{"formula": "bixbyite In2O3", "sg": "Ia-3", "case": "Tc on In's site, charge +3, spin 1/2, on the In site with 6 O at a mean 2.19 Å, about C2 symmetry, nucleus: In with 5 O at 2.12 to 2.18 Å, 3.49 Å from the atom with the most spin, mean of 2 alike", "xc": "HSE06", "remark": "the isotropic part lacks core polarization", "isotropic ¹¹⁵In hyperfine coupling a [MHz]": 32.4, "axial ¹¹⁵In hyperfine coupling b (A∥ = a + 2b) [MHz]": 1.11}